Computed values

Ge(100)-(2×1) with one OH and one H coadsorbed on each dimer in a non-alternating arrangement along the row
functional: PBEsol ΔSCF on r2SCAN+rVV10 geometries
remark: a 3p hole stands in for the 3d one
core-level Ge 3d5/2 binding energy (interior line, about 6 Å deep, from the vacuum level, calibrated to one measured line): 33.87 eV

chlorine-passivated Si0.5Ge0.5(100)-2×1 surface (one Cl on each dimer atom), surface Ge atom (bonded to Cl and 3 Si; 2.1 Å below the surface's top heavy atom)
functional: HSE06 ΔSCF on r2SCAN+rVV10 geometries
remark: one random arrangement of the alloy; a 3p hole stands in for the 3d one
core-level Ge 3d5/2 binding energy (from the vacuum level, calibrated to one measured line): 35.67 eV
core-level Ge 3d5/2 binding-energy shift (relative to the substrate's own line): 0.55 eV